Calculated properties

Cu5Mg3 (C222, no. 21), neutral vacancy on the magnesium sublattice (V_Mg) (next to 10 Cu and 2 Mg), 32 atoms per supercell by DFT-PBEsol => electronic density of states near the Fermi level (within about 0.4 eV) 0.311 states/eV per atom
delta-HfN, neutral vacancy on the hafnium sublattice (V_Hf), 32 atoms per supercell by DFT-PBE => electronic density of states near the Fermi level (within about 0.4 eV) 0.293 states/eV per atom
Sn2AlCuO6 (R3, no. 146), gallium atom occupying an aluminum lattice site (Ga_Al), 1 of 4 replaced by DFT-PBE => electronic density of states near the Fermi level (within about 0.4 eV) 0.147 states/eV per atom
Nb2S3Se (P3m1, no. 156) by GFN1-xTB (tight binding) => electronic density of states near the Fermi level (within about 0.4 eV) 1.021 states/eV per atom
Al6ThLu (P-6m2, no. 187), neutral interstitial helium (He_i), 24 atoms per supercell by DFT (r2SCAN) => electronic density of states near the Fermi level (within about 0.4 eV) 0.345 states/eV per atom
WSiC2 (P63mc, no. 186), bismuth atom occupying a silicon lattice site (Bi_Si), Bi doping level: 25% by BLYP => electronic density of states near the Fermi level (within about 0.4 eV) 0.347 states/eV per atom
AlRu (R-3m, no. 166), tin atom occupying an aluminum lattice site (Sn_Al), -1.5% (111) epitaxial strain, dopant fraction 1/16 by DFT-PBE => electronic density of states near the Fermi level (within about 0.4 eV) 0.688 states/eV per atom
TaS2, Nb substituting for Ta in a sheet, 25% Nb by RPBE => electronic density of states near the Fermi level (within about 0.4 eV) 0.443 states/eV per atom
NiSb2 (Pnnm), Bi substituting for Sb, 1 in 16 by revPBE => electronic density of states near the Fermi level (within about 0.4 eV) 0.456 states/eV per atom
Ru9NbTa2 (Cmmm, no. 65), platinum atom occupying a ruthenium lattice site (Pt_Ru) (site 2 of 4), Pt doping level: 11.1% by WC => electronic density of states near the Fermi level (within about 0.4 eV) 0.989 states/eV per atom
Ta6NbRu5Cu2 (Pm), Au substituting for Ru (site 3 of 5), 1 in 10 by DFT (r2SCAN) => electronic density of states near the Fermi level (within about 0.4 eV) 0.610 states/eV per atom
WZrC (P3m1, no. 156), hafnium atom occupying a zirconium lattice site (Hf_Zr), 1 of 9 replaced by LAK => electronic density of states near the Fermi level (within about 0.4 eV) 0.356 states/eV per atom
Rh2LiSi2 (P4/mbm, no. 127), neutral vacancy on the rhodium sublattice (V_Rh), 30 atoms per supercell by DFT (r2SCAN) => electronic density of states near the Fermi level (within about 0.4 eV) 0.254 states/eV per atom
AlCu (P-6m2), Si substituting for Al, 1 in 18 by DFT-PBE (remark: doubtful) => electronic density of states near the Fermi level (within about 0.4 eV) 0.263 states/eV per atom
AlVAg2O4 (P-3m1, no. 164), neutral vacancy on the silver sublattice (v_Ag), 32 atoms per supercell by DFT-PBE => electronic density of states near the Fermi level (within about 0.4 eV) 0.250 states/eV per atom, degree of spin polarisation around E_F 89.94 %, net μ_spin per cell 6.996 μB, highest spin magnetic moment among all atomic sites 1.565 μB
PbSnGeSi (Pmm2, no. 25) by DFT-PBE => electronic density of states near the Fermi level (within about 0.4 eV) 0.218 states/eV per atom